compound; symmetry; method; result; expt.
tetragonal PbSnTe2; #123; SG4; ΔH_mix relative to PbTe (Fm-3m) and SnTe (Fm-3m) 8.088 meV per atom; -
tetragonal Ag3Sn; #139; DFT-PBEsol; intrinsic resistivity at 300 K 9.2 μΩ cm; Ag3Sn (Cu3Ti type (oP8), Pmmn): resistivity = 12.5 μΩ cm